Calculated properties

β-Si$_3$N$_4$ [P6$_3$/m, #176], mercury on the silicon site, charge -1, spin 1/2, about Cs symmetry, nucleus: Si with 4 N at 1.66 to 1.75 Å, 4.17 Å from the atom with the most spin, mean of 2 alike
functional: DD-PBE0 on HSE06 geometries
remark: the isotropic part lacks core polarization
²⁹Si isotropic hf coupling (A$_{xx}$ + A$_{yy}$ + A$_{zz}$)/3: 2.76 MHz
anisotropic HF interaction constant b for ²⁹Si (defined by A∥ = a + 2b): -0.61 MHz